formula & symmetry & case & method & remark & result \\
\hline
bare (001) surface of monoclinic HfO$_{2}$ & - & F atom (in F5W; bonded to W, and to 2 Hf of the surface) of reacted WF6 (split into F5OW (with O from the slab, on Hf) and F (on Hf)), areal coverage of 0.95 per square nanometer & r²SCAN ΔSCF on r²SCAN+rVV10 geometries & not checked against measurements; the surface is metastable, as it has a lower form; other products may be lower & F 1s binding energy shift relative to F bonded to W in gas-phase WF$_{6}$ -0.91 eV; initial-state contribution to the F 1s core-level shift relative to F bonded to W in gas-phase WF$_{6}$ 0.31 eV; final-state relaxation contribution to the F 1s chemical shift from fluorine bonded to tungsten in the free WF$_{6}$ molecule -1.22 eV \\
dried a-SiO$_{2}$ slab with a free OH coverage of 1.4 nm⁻² and strained Si exposed at the surface & - & F atom (bonded to Si of the surface) of reacted SiF4 (split into F3Si (on O) and F (on Si)), areal coverage of 0.69 per square nanometer & PBEsol ΔSCF on r²SCAN+rVV10 geometries & not checked against measurements; one small patch, and a learned potential made the glass; the surface is metastable, as it has a lower form; other products may be lower & F 1s binding energy shift relative to F bonded to Si in gas-phase SiF$_{4}$ -1.81 eV \\
non-crystalline Al$_{2}$O$_{3}$ carrying 7.2 fluorine atoms per nm² of surface & - & F atom (bonded to Al of the surface; one of 2 alike) of reacted NF3 (split into NO (with O from the slab, with no bond to the surface) and 3 × F (on Al)), areal coverage of 0.90 per square nanometer & r²SCAN ΔSCF on r²SCAN+rVV10 geometries & not checked against measurements; one small patch, and a learned potential made the glass; the surface is metastable, as it has a lower form; other products may be lower; less sure, as electrons probably drifted into a level that the hole pulls down & F 1s binding energy shift relative to F bonded to N in gas-phase NF$_{3}$ -2.96 eV; final-state relaxation contribution to the F 1s chemical shift from fluorine bonded to nitrogen in the free NF$_{3}$ molecule -1.29 eV \\
bare Ir(111) surface & - & F atom (bonded to Ir of the surface; one of 2 alike) of reacted XeF2 (split into Xe (on Ir) and 2 × F (on Ir)), areal coverage of 0.98 per square nanometer & RPBE ΔSCF on r²SCAN+rVV10 geometries & not checked against measurements; other products may be lower & chemical shift of the fluorine 1s binding energy relative to fluorine bonded to xenon in XeF$_{2}$ vapour, corrected by adding the work function of the adsorbate-free surface -3.96 eV \\
bare Ru(0001) & - & F atom (bonded to Ta, and to Ru of the surface; one of 3 alike) of intact adsorbed TaF5, coverage 0.99 per nm² & RPBE ΔSCF on r²SCAN+rVV10 geometries & not checked against measurements & ΔE$_{B}$(F 1s) vs. TaF$_{5}$(g) (F bound to Ta, 1.88 Å from its heavy neighbor) after adding the work function Φ of the adsorbate-free surface -3.11 eV \\
bare W(110) surface & - & F atom (bonded to Si, and to W of the surface; F-Si 1.70 Å, F-surface W 2.22 Å) of intact adsorbed SiF4, areal coverage of 0.88 per square nanometer & PBEsol ΔSCF on r²SCAN+rVV10 geometries & not checked against measurements; partly dissociated, with a bond stretched by over 18%; at best metastable, as a reacted form is lower & chemical shift of the fluorine 1s binding energy relative to fluorine bonded to silicon in SiF$_{4}$ vapour, corrected by adding the work function of the adsorbate-free surface -3.80 eV \\
bare TiN(100) & - & F atom (in F2S, which has no bond to the surface; bonded to S; one of 2 alike) of reacted SF6 (split into F2S (with no bond to the surface) and 4 × F (on Ti)), coverage 0.86 per nm² & PBEsol ΔSCF on r²SCAN+rVV10 geometries & not checked against measurements; other products may be lower; a charge-transfer final state, so the main line may lie higher & chemical shift of the fluorine 1s binding energy relative to fluorine bonded to sulfur in SF$_{6}$ vapour, corrected by adding the work function of the adsorbate-free surface -5.86 eV \\
cubic CaF$_{2}$ & Fm$\bar{3}$m & oxygen–hydrogen complex (O$_{\mathrm{F}}$–H$_{\mathrm{i}}$), charge 0, atom: F with 4 Ca at 2.33 to 2.43 Å and 1 O at 2.69 Å, 2.3 Å from the defect & HSE06 ΔSCF on r²SCAN geometries & such values missed their lab check, which had only other elements & change in fluorine 1s binding energy from its perfect-crystal value -0.18 eV \\
diamond cubic Si & - & vacancy–fluorine complex (v$_{\mathrm{Si}}$–F$_{\mathrm{i}}$), charge +1, atom: F with 1 Si at 1.66 Å, part of the defect & HSE06 ΔSCF on r²SCAN geometries & such values missed their lab check, which had only other elements; one k-point can split like atoms by about 0.3 eV & F 1s BE shift referenced to the F_i defect with charge +1 -2.14 eV \\
bare Mo(110) & - & F atom (bonded to C, and to Mo of the surface; F-C 1.45 Å, F-surface Mo 2.34 Å; one of 2 alike) of intact adsorbed hexafluorobutadiene, coverage 0.89 per nm² & RPBE ΔSCF on r²SCAN+rVV10 geometries & not checked against measurements; at best metastable, as a reacted form is lower & ΔE$_{B}$(F 1s) vs. C$_{4}$F$_{6}$(g) (F bound to C, 1.31 Å from its heavy neighbor) after adding the work function Φ of the adsorbate-free surface -4.34 eV \\
bare CoSi$_{2}$(111) slab whose topmost trilayer is Si–Co–Si & - & F atom (bonded to Ti, and to Si of the surface; one of 2 alike) of intact adsorbed TiF4, areal coverage of 0.91 per square nanometer & r²SCAN ΔSCF on r²SCAN+rVV10 geometries & not checked against measurements & chemical shift of the fluorine 1s binding energy relative to fluorine bonded to titanium in TiF$_{4}$ vapour, corrected by adding the work function of the adsorbate-free surface -1.93 eV; initial-state F 1s chemical shift referenced to Ti-bonded F in the free TiF$_{4}$ molecule, after adding the surface's pre-adsorption work function 0.86 eV; final-state component ΔE$_{final}$ of the F 1s shift from F bonded to Ti in TiF$_{4}$ gas, after addition of the work function of the surface without adsorbate -2.79 eV \\
bare (110) face of NiAl & - & F atom (bonded to C; one of 3 alike) of intact adsorbed CF3COOH, areal coverage of 1.08 per square nanometer & PBEsol ΔSCF on r²SCAN+rVV10 geometries & not checked against measurements & chemical shift of the fluorine 1s binding energy relative to fluorine bonded to carbon in CF$_{3}$COOH vapour, corrected by adding the work function of the adsorbate-free surface -2.25 eV \\